DFT results

* RbAgCrTe3 (space group No. 11): r2SCAN+rVV10 sizes of spin moments (with spin-orbit coupling, Cr) 3.11 μB, sizes of spin moments (with spin-orbit coupling, Te) 0.13 μB, net spin moment (with spin-orbit coupling) 2.70 μB per formula unit
* La3WO7 (space group P21/m): r2SCAN+U sizes of spin moments (with spin-orbit coupling, W) 0.40 μB
* SrCoTeO5 (space group No. 15): r2SCAN+U sizes of spin moments (with spin-orbit coupling, Co) 2.48 μB
* NaYbGeO4 (space group No. 62): r²SCAN sizes of spin moments (with spin-orbit coupling, Yb) 0.87 μB, net spin moment (with spin-orbit coupling) 0.92 μB per formula unit
* Fe3Ir (space group Pmmn): r²SCAN sizes of spin moments (with spin-orbit coupling, Fe) 2.85 μB
* CrSn2V3(PO4)6 (space group No. 1): r2SCAN+U sizes of spin moments (with spin-orbit coupling, Cr) 2.39 μB, net spin moment (with spin-orbit coupling) 7.00 μB per formula unit
* Ra3Fe3TaSi2O14 (space group No. 150): r2SCAN+U sizes of spin moments (with spin-orbit coupling, Fe) 3.80 μB, net spin moment (with spin-orbit coupling) 5.00 μB per formula unit
* Tl2PaCl6 (space group No. 14): r2SCAN+rVV10 sizes of spin moments (with spin-orbit coupling, Pa) 0.84 μB